Simulation summary

formula, space group, case, method, remark, total spin magnetic moment of the cell [Bohr magnetons], max. atomic spin moment ms [Bohr magnetons]
Al5GaIn2N8, "P3m1, trigonal", "neutral nitrogen vacancy (V_N) (site 7 of 8), calculated in a cell of 48 atoms", PBE, doubtful, 0.440, 0.013
LuGaO3, P3m1, "Zr substituting for Lu, under -3.6% of biaxial strain in the (0001) plane (on the ordered crystal's own axes), 25% Zr", HSE06, doubtful, 0.500, 0.054
ordered Ga0.625Al0.375Se, "P3m1, trigonal", "cadmium at the aluminum position (Cd_Al) (site 2 of 3), dopant: Cd, 16.7%", PBE+D3(BJ), doubtful, 0.165, 0.035
Al3BP4, "Cm, monoclinic", "neutral aluminum vacancy (V_Al) (site 1 of 3), calculated in a cell of 32 atoms", PBE, "doubtful: the cell, or its vacuum, may be too small for this result", 0.971, 0.155